| Formula | Symmetry | Case | Functional | Remark | Result |
|---|---|---|---|---|---|
| NbZrTe4 | C2/m | - | HSE06+D3(BJ) | - | density of states within about 0.4 eV of the Fermi energy 0.446 states/eV per atom |
| TiPd5Si | P4/mmm | neutral Ti-on-Si antisite, 28-atom cell, from the pure elements | PBEsol | - | formation enthalpy 1.7 eV |
| V2WMo2 | R-3m | (10-11) surface, 10.8 Å film | r2SCAN+rVV10 | - | density of states within about 0.2 eV of the Fermi energy 0.795 states/eV per atom |
| NaAgIn2Te4 | I-4 | Zn substituting for Ag, 1 in 4 | r²SCAN | - | substitution energy E_sub 0.3 eV |
| Zr4HfC4N | I4/mmm | (001)-oriented surface, 11.6 Å thin film | MACE-MPA-0 (machine-learned potential) | - | surface energy γ 2.2 J m-2 |
| HfPd3Co3Ge4 | Pm | - | r²SCAN | - | volumetric mass density 10.15 g/cm3; mean nearest-neighbour (NN) spacing 2.391 Å; length of lattice vector a 7.049 Å; b 3.640 Å; unit-cell edge length c 7.071 Å; lattice parameter β (conventional cell) 119.5 degrees |
| Sr2GeNAs | P21/m | (010) surface, 7.9 Å film | HSE06 | - | calculated band gap Eg 0.7 eV |
| Te2SeO7 | Pmn2_1 | 2D form, 2 ML | rVV10 | - | electron effective mass 1.38 m_e |
| Re2S3Se | P-1 | - | TASK | - | electron effective mass 0.59 m_e |
| VTi2Si2Ge | Cmmm | - | r2SCAN+rVV10 | - | density of states within about 0.2 eV of the Fermi energy 0.556 states/eV per atom |
| B2 AuSc | - | (110)-oriented surface, 4.7 Å thin film | r²SCAN | - | surface energy γ 1.2 J m-2 |
| Al3GaS4I4 | Cm | - | LAK | - | electron effective mass 0.50 m_e |
| Mo3Sc15N16F2 | C2 | dopant pair: middle | LDA | doubtful: it includes the strain energy of another functional's geometry | energy of the pair relative to the two isolated defects 0.771 eV |
| RuIr2Cu2Al4 | C2 | Fe substituting for Ru, 1 in 4 | BLYP | - | density of states within about 0.4 eV of the Fermi energy 0.615 states/eV per atom; spin polarization near EF -1.44 %; total magnetic moment per cell 3.462 μB; maximum local spin moment 1.999 μB |
| Pd4Cu3Ga | I4/mmm | neutral C interstitial, 32-atom cell | r²SCAN | - | density of states within about 0.4 eV of the Fermi energy 0.344 states/eV per atom |
| cerium sulfide iodide (CeSI) | Pbca | (001)-oriented surface, 11.1 Å thin film | PBEsol | - | E_vac − EF 4.5 eV |